Calculated properties

Calculations on Pd2Au5W (Fmmm) with MACE-MPA-0 (machine-learned potential) yield a bulk elastic modulus of 147 GPa.